First-principles data

Crystal; Case; Method; Nearest-neighbor distance averaged over all atoms [Å]; Smallest first-neighbour distance of antimony [Å]; Longest Sb–neighbour distance in the first coordination sphere [Å]
CuPt-ordered In₀.₅Ga₀.₅Sb; under biaxial strain of -2.4% in the (0001) plane, other dimensions fixed; PBE; 2.697; 2.661; 2.827